Calculations on a Sb atom (in C6H18BiClSbSi2; bonded to 2 Si and Bi) of the adsorbed product of the step O-BiCl2* + Sb(SiMe3)3 → O-BiCl(Sb(SiMe3)2)* + SiMe3Cl (earlier: BiCl3 binds at O-H and loses Cl as HCl) on hydroxylated α-cristobalite SiO₂(101) (single silanols, 4.9 OH/nm²) (θ = 0.61 nm⁻²) with r2SCAN on r2SCAN+rVV10 geometries (remark: the product may have lower forms; less sure, as electrons probably drifted into a level that the hole pulls down) yield a Bader charge on core-ionised Sb, counting the hole's positive charge of -0.68 e and a core-hole-induced increase in the adsorbate's Bader electron count (overestimates CT) of 0.14.